DFT results

* Hf3Ni2Ir [Cmmm, orthorhombic]: r²SCAN Hf 5d projected DOS at the Fermi level (states/eV per Hf atom) 0.62, Ni 3d projected DOS at the Fermi level (states/eV per Ni atom) 0.41, Ir 5d projected DOS at the Fermi level (states/eV per Ir atom) 0.50
* Sc6PdP2S3 [C2/m]: r²SCAN Sc 3d projected DOS at the Fermi level (states/eV per Sc atom) 0.71, Pd 4d projected DOS at the Fermi level (states/eV per Pd atom) 0.098, P 3p projected DOS at the Fermi level (states/eV per P atom) 0.053, S 3p projected DOS at the Fermi level (states/eV per S atom) 0.046
* Zr2Ti5Co2Rh [P4/mbm]: r²SCAN Zr 4d projected DOS at the Fermi level (states/eV per Zr atom) 1.07, Ti 3d projected DOS at the Fermi level (states/eV per Ti atom) 0.88, Co 3d projected DOS at the Fermi level (states/eV per Co atom) 0.37, Rh 4d projected DOS at the Fermi level (states/eV per Rh atom) 0.26
* Ta2CAs [R3m, rhombohedral]: r²SCAN Ta 5d projected DOS at the Fermi level (states/eV per Ta atom) 0.65, C 2p projected DOS at the Fermi level (states/eV per C atom) 0.10, As 4s projected DOS at the Fermi level (states/eV per As atom) 0.026, As 4p projected DOS at the Fermi level (states/eV per As atom) 0.16
* Ni4Pt2Ga [P1]: r²SCAN Ni 3d projected DOS at the Fermi level (states/eV per Ni atom) 0.87, Pt 5d projected DOS at the Fermi level (states/eV per Pt atom) 0.50, Ga 4s projected DOS at the Fermi level (states/eV per Ga atom) 0.063, Ga 4p projected DOS at the Fermi level (states/eV per Ga atom) 0.22
* RhPtAu2 [P4mm, tetragonal]: r²SCAN Rh 4d projected DOS at the Fermi level (states/eV per Rh atom) 1.25, Pt 5d projected DOS at the Fermi level (states/eV per Pt atom) 0.62, Au 5d projected DOS at the Fermi level (states/eV per Au atom) 0.12
* SrAu10Al2 [Fmmm, orthorhombic]: r²SCAN Sr 4d projected DOS at the Fermi level (states/eV per Sr atom) 0.22, Au 5d projected DOS at the Fermi level (states/eV per Au atom) 0.066, Al 3p projected DOS at the Fermi level (states/eV per Al atom) 0.25
* Ta3S5 [P1, triclinic]: r²SCAN Ta 5d projected DOS at the Fermi level (states/eV per Ta atom) 0.089, S 3p projected DOS at the Fermi level (states/eV per S atom) 0.016
* Fe3Al4 [I4/mmm, tetragonal]: r²SCAN Fe 3d projected DOS at the Fermi level (states/eV per Fe atom) 0.52, Al 3p projected DOS at the Fermi level (states/eV per Al atom) 0.17
* VPd9In2 [P4/mmm]: r²SCAN V 3d projected DOS at the Fermi level (states/eV per V atom) 1.62, Pd 4d projected DOS at the Fermi level (states/eV per Pd atom) 0.52, In 5s projected DOS at the Fermi level (states/eV per In atom) 0.13, In 5p projected DOS at the Fermi level (states/eV per In atom) 0.13
* Sr3Pd3In8 [C2/m, monoclinic]: r²SCAN Sr 4d projected DOS at the Fermi level (states/eV per Sr atom) 0.39, Pd 4d projected DOS at the Fermi level (states/eV per Pd atom) 0.19, In 5s projected DOS at the Fermi level (states/eV per In atom) 0.055, In 5p projected DOS at the Fermi level (states/eV per In atom) 0.38
* Ca2Au3Ga4Ge [P-4m2]: r²SCAN Ca 3d projected DOS at the Fermi level (states/eV per Ca atom) 0.33, Au 5d projected DOS at the Fermi level (states/eV per Au atom) 0.093, Ga 4s projected DOS at the Fermi level (states/eV per Ga atom) 0.057, Ga 4p projected DOS at the Fermi level (states/eV per Ga atom) 0.42, Ge 4s projected DOS at the Fermi level (states/eV per Ge atom) 0.073, Ge 4p projected DOS at the Fermi level (states/eV per Ge atom) 0.25
* Sc3MgNi8 [R3m, rhombohedral]: r²SCAN Sc 3d projected DOS at the Fermi level (states/eV per Sc atom) 0.34, Ni 3d projected DOS at the Fermi level (states/eV per Ni atom) 0.59
* CrRu3 [Imm2, orthorhombic]: r²SCAN Cr 3d projected DOS at the Fermi level (states/eV per Cr atom) 0.80, Ru 4d projected DOS at the Fermi level (states/eV per Ru atom) 0.70
* RuPt2Al4 [R-3m, rhombohedral]: r²SCAN Ru 4d projected DOS at the Fermi level (states/eV per Ru atom) 0.53, Pt 5d projected DOS at the Fermi level (states/eV per Pt atom) 0.12, Al 3p projected DOS at the Fermi level (states/eV per Al atom) 0.17
* LaRh2B2C [I4/mmm, tetragonal]: r²SCAN La 5d projected DOS at the Fermi level (states/eV per La atom) 0.25, La 4f projected DOS at the Fermi level (states/eV per La atom) 0.065, Rh 4d projected DOS at the Fermi level (states/eV per Rh atom) 0.43, B 2p projected DOS at the Fermi level (states/eV per B atom) 0.16, C 2p projected DOS at the Fermi level (states/eV per C atom) 0.33